Crystal  Space group  System  Theory  Lowest E_f (antisite pair) [eV]
CdAlBiTe  Pmn2_1, #31  elements: metals  r²SCAN  0.52
FeCoB  Ima2, #46  elements: metals  r²SCAN  0.07
CsCl-type VFe  -  -  r²SCAN  -0.33
Rh7Ge  Fm-3m  -  r²SCAN  0.50
MnFeB2  Amm2  -  r²SCAN  0.12
KGe3As3  Pnma, #62  -  r2SCAN+rVV10  0.30
HfNi12Ga3  Im-3m, #229  elements: metals  r²SCAN  0.04
ScMnSi2  Pbam, #55  -  r²SCAN  1.99